Formula  Space group  System  Functional  Remark  Result
SiC  F-43m  in compression along [110], other stresses relaxed  r²SCAN  past the first instability in r2SCAN  smallest eigenvalue ρv² of the acoustic tensor under 14% compressive strain -4.0 GPa; smallest eigenvalue ρv² of the acoustic tensor under 16% compressive strain -33.0 GPa; smallest eigenvalue ρv² of the acoustic tensor under 18% compressive strain -54.9 GPa; smallest eigenvalue ρv² of the acoustic tensor under 20% compressive strain -65.1 GPa
reaction Co(acac)2* + H* → Co(acac)* + Hacac* on Co/Si-terminated CoSi2(110)  -  Hacac: acetylacetone (enol), acac: acetylacetonate  r²SCAN+rVV10//rev-vdW-DF2  this method puts whole depositions too far uphill  ΔrE for separately adsorbed species -0.93 eV
aqueous conversion of [Ga(C9H6NO)(H2O)4]²⁺ (octahedral, singlet, ligand bound by 1 phenolic O and 1 ring N) to [Ga(C9H7NO)(OH)(H2O)4]²⁺ (octahedral, singlet, ligand bound by 1 phenolic O, protonated at ring N)  -  balanced by liquid water; ligand, in any protonation state: 8-hydroxyquinolinate  LC-ωPBE-D3(BJ)/SMD//B3LYP-D4 with no outer waters  not checked against measurements  standard ΔG at 25 °C 29.0 kJ/mol
rhombohedral LaAlO₃  -  N incorporated on the O sublattice, net spin moment: 1 μB for charge +4, 0 μB for charge +3  r²SCAN  it has rearranged away from the named sites; one charge would lose its carrier to a band; this method missed its lab check  (4+/3+) level relative to the valence band maximum -0.25 eV; (4+/3+) level's depth below the conduction band minimum 4.64 eV